DFT results

Within r2SCAN, LiCm(CN$_2$)$_2$ (space group P2$_1$/m) is found to have a volume of 12.0 Å³ per atom. Within r2SCAN, Rh5CuZn6 (space group Immm) is found to have a colour CIELAB (L*) of 80, a colour CIELAB (a*) of -1, a colour CIELAB (b*) of 4 and a colour CIELAB (C*) of 4. La$_2$O$_2$(CN$_2$) (space group P$\bar{3}$m1) was studied in r2SCAN, where its electron density of states mass equals 3.5 m_e, its effective density of conduction states at 300 K equals 1.7e+20 per cm³, its distance to the next conduction band equals 0.88 eV, its hole mass equals 2.4 m_e, its hole density of states mass equals 15 m_e and its effective density of valence states at 300 K equals 1.4e+21 per cm³. Within r2SCAN, Pd$_4$Te (space group P$\bar{4}$2$_1$c) is found to have an absorption of a small sphere in water (400 to 700 nm) of 19 μm²/μm³ and an absorption of a small sphere in water (700 to 1350 nm) of 5.6 μm²/μm³.